Simulation summary

Sr10O(AsO4)6 [P-6] by r²SCAN → cell volume per atom 15.9 Å³/atom
Hg<sub>3</sub>SbO<sub>2</sub>F<sub>6</sub> [R-3m] by r2SCAN+rVV10 → bulk elastic modulus 43 GPa
Cu4Ge2HI4Br [P3m1] by HSE06+D3 → cell volume per atom 24.4 Å³/atom
Rb<sub>6</sub>Cr<sub>7</sub>Te<sub>10</sub> [Amm2], temperature: 300 by Boltzmann equation in r2SCAN (remark: without scattering by spins) → isotropic average of the lattice thermal conductivity tensor at room temperature (Boltzmann transport, r2SCAN meta-GGA) 0.28 W m⁻¹ K⁻¹, smallest principal value of the lattice thermal conductivity tensor at room temperature from the Boltzmann transport equation with r²SCAN 0.19 W m⁻¹ K⁻¹, ratio of κ<sub>L</sub> in the most conductive direction to that in the least conductive at room temperature (Boltzmann transport, r²SCAN) 1.77
MgAu<sub>2</sub>O<sub>4</sub> [I4<sub>1</sub>/a] by r²SCAN → total magnetic moment per atom 0.00 Bohr magnetons per atom
In<sub>2</sub>SnTa<sub>2</sub>O<sub>6</sub> [R-3] by r2SCAN+rVV10 → ratio of the two largest principal plasma energies (smaller/larger) 1, solar absorption efficiency of a flat surface 50 %, T<sub>vis</sub> (daylight, 10 nm thick film) 55 %, plasmonic figure of merit −ε′/ε″ at 633 nm 0.57, R at 633 nm 52 %, variation of reflectance R with polarisation at 633 nm 45 points
BN [Imm2] by DD-RSH-CAM → computed energy band gap 4.67 eV; vs expt.: BN (h-BN, P63/mmc): band gap 6.1 eV
GaBi [P4/nmm] by r2SCAN+rVV10, from the optical spectrum → free-carrier plasma energy 8.57 eV
ThB<sub>4</sub> [P4/mbm], spin-orbit: if heavy by the bands' velocities (r2SCAN, with PBEsol's spin-orbit correction) → ω<sub>p</sub> (r2SCAN + SOC correction, if any) 4.87 eV
TiSi<sub>15</sub>C<sub>16</sub> [P3m1], (0001) facet by r²SCAN (remark: may be polar) → E<sub>surf</sub> 3.75 J m⁻²
MoSi<sub>2</sub> [Fddd], (001) facet by r²SCAN → E<sub>surf</sub> 1.91 J m⁻²
AuSb2 [Pa-3] by r2SCAN+rVV10 → total magnetic moment per atom 0.00 Bohr magnetons per atom
YMnGa [P-62m] by r²SCAN → density 5.74 g/cm^3, energy above the lowest-energy combination of other phases -9 meV/atom, atomisation energy per atom 3.91 eV per atom, total DOS at the Fermi energy 0.42 per eV per atom
IrSiSe3 [P-31m] by DD-r2SCANH with spin-orbit coupling → computed energy band gap 1.66 eV
TlBi<sub>2</sub>Sn<sub>2</sub>PTe<sub>4</sub> [Cm], temperature: 300 by PET-OMat, anharmonic (SCPH), on a structure that the potential relaxed and DFT didn't → lowest static phonon frequency in the supercell at room temperature (SCPH, machine-learned potential) 12 1/cm, SCPH static frequency of the lowest cell-doubling phonon at room temperature with an MLIP 12 1/cm, lowest static optical phonon frequency at Γ, if that mode is polar (SCPH, ML potential, 300 K) 17 1/cm, SCPH anharmonicity parameter σ at room temperature with quantum nuclear motion, using a machine-learning interatomic potential 0.38, vibrational free energy at room temperature from SCPH with a machine-learned potential -85.6 meV/atom, minimum T with no imaginary phonon modes (SCPH + MLIP) 100 K
Rb<sub>2</sub>In<sub>2</sub>Sb<sub>2</sub>I [I4/mmm] by PBEsol → E<sub>form</sub> -0.56 eV per atom
CsScBr4 [Pnma] by HSE06 → total magnetic moment per atom 0.00 Bohr magnetons per atom
Sc<sub>8</sub>OsIr<sub>7</sub> [Pm-3m] by r²SCAN → E<sub>form</sub> -1.05 eV per atom
TiRu<sub>2</sub>O<sub>6</sub> [P4<sub>2</sub>/mnm] by r²SCAN → density 6.05 g/cm^3, energy above the lowest-energy combination of other phases 41 meV/atom, atomisation energy per atom 5.68 eV per atom
Ti<sub>4</sub>NbN<sub>4</sub> [I4/m], spin-orbit: if heavy by linear response in r2SCAN → electron-phonon mass enhancement parameter λ at the r2SCAN level, after any spin-orbit coupling correction 0.51
LiYMgWN<sub>4</sub> [Pc] by PBEsol → E<sub>form</sub> -1.07 eV per atom
Sb2TeSe2 [R-3m] by HSE06+D3 → high-frequency relative permittivity 31.81, frequency of the lowest Γ-point optical mode 54 1/cm, top of the phonon spectrum at Γ with the LO–TO correction applied 208 1/cm
Ni<sub>6</sub>VO<sub>8</sub> [Fm-3m] by r2SCAN+U → E<sub>form</sub> -1.44 eV per atom
Cs3Ag2 [C2/m], spin-orbit: if heavy by r²SCAN → logarithmic moment ω<sub>log</sub> of the Eliashberg spectral function at the r2SCAN level, after any spin-orbit correction 2.9 meV, λ⟨ω²⟩ (r2SCAN, with any SOC correction) 4 meV²
CuAu<sub>2</sub>Zn<sub>3</sub> [P4/mmm] by r²SCAN → RMS Fermi velocity v<sub>F</sub>,rms 13.18 10⁵ m/s
SrGa<sub>2</sub>O<sub>4</sub> [P2<sub>1</sub>], temperature: 300 by Boltzmann equation in PET-MAD, on a structure that the potential relaxed and DFT didn't → ratio of coherences' conductivity κ<sub>C</sub> to total lattice thermal conductivity at room temperature (Boltzmann equation, machine-learned force field) 20.27 %, proportion of heat-carrying phonon scattering due to 4-phonon interactions at room temperature (Peierls-Boltzmann equation, machine-learning force field) 11.7 %, phonon mean free path at 50% cumulative lattice thermal conductivity at room temperature (BTE, machine-learning potential) 23.5 nm, lattice thermal conductivity along the a axis at room temperature from the Boltzmann transport equation with a machine learning interatomic potential 2.12 W m⁻¹ K⁻¹, lattice contribution to the thermal conductivity along b at room temperature (Boltzmann transport, ML interatomic potential) 1.73 W m⁻¹ K⁻¹, lattice thermal conductivity along the c axis at room temperature (BTE, MLIP) 2.17 W m⁻¹ K⁻¹
CaMnO3 [Pnma] by r2SCAN+U → density 4.61 g/cm^3, energy above the lowest-energy combination of other phases 12 meV/atom
TaIrGe [F-43m], temperature: 300, grain: 20 by r2SCAN+rVV10 → r2SCAN-BTE phonon thermal conductivity at room temperature, maximised over all directions 35.63 W m⁻¹ K⁻¹, isotropic average of the lattice thermal conductivity tensor at room temperature without isotopic disorder (phonon Boltzmann equation, r2SCAN meta-GGA) 37.15 W m⁻¹ K⁻¹, proportion of heat-carrying phonon scattering due to four-phonon interactions in an r2SCAN BTE calculation at room temperature 4.0 %, cutoff MFP giving half of the total lattice thermal conductivity at room temperature by the BTE with the r2SCAN meta-GGA 80.1 nm, lattice thermal conductivity along the a axis at room temperature from the Boltzmann transport equation with r2SCAN 35.63 W m⁻¹ K⁻¹, κ<sub>L</sub> along b at room temperature (r2SCAN, phonon BTE) 35.63 W m⁻¹ K⁻¹
Sr<sub>3</sub>Ti<sub>2</sub>O<sub>6</sub> [Imm2] by r²SCAN → E<sub>form</sub> -3.18 eV per atom
K<sub>2</sub>ZnV<sub>2</sub>O<sub>7</sub> [P-42<sub>1</sub>m], temperature: 300 by r2SCAN+rVV10 → r2SCAN-BTE phonon thermal conductivity at room temperature, maximised over all directions 1.22 W m⁻¹ K⁻¹, isotropic average of the lattice thermal conductivity tensor at room temperature without isotopic disorder (phonon Boltzmann equation, r2SCAN meta-GGA) 1.04 W m⁻¹ K⁻¹, proportion of heat-carrying phonon scattering due to four-phonon interactions in an r2SCAN BTE calculation at room temperature 21.6 %, cutoff MFP giving half of the total lattice thermal conductivity at room temperature by the BTE with the r2SCAN meta-GGA 10.7 nm, lattice thermal conductivity along the a axis at room temperature from the Boltzmann transport equation with r2SCAN 1.22 W m⁻¹ K⁻¹, κ<sub>L</sub> along b at room temperature (r2SCAN, phonon BTE) 1.22 W m⁻¹ K⁻¹
Ca<sub>3</sub>BC<sub>17</sub> [Amm2], spin-orbit: if heavy by isotropic Eliashberg theory in r2SCAN → T<sub>c</sub> (isotropic Migdal–Eliashberg) 13.4 K
YAgTe2 [P3m1], temperature: 300 by Boltzmann equation in PET-MAD, on a structure that the potential relaxed and DFT didn't → average lattice thermal conductivity at room temperature from the Boltzmann transport equation with a machine-learned potential 1.04 W m⁻¹ K⁻¹, lattice thermal conductivity along the most conductive direction at room temperature from the Boltzmann transport equation with a machine-learned potential 1.23 W m⁻¹ K⁻¹, min. principal κ<sub>L</sub> (300 K, BTE, MLIP) 0.65 W m⁻¹ K⁻¹, max-to-min anisotropy ratio of the phonon thermal conductivity at room temperature from BTE calculations with a machine-learned force field 1.90, mean phonon thermal conductivity κ<sub>ph</sub> at room temperature for isotopically pure material (Boltzmann transport, machine-learned force field) 1.04 W m⁻¹ K⁻¹, MLIP-BTE average phonon linewidth normalized by frequency at room temperature 5.01 %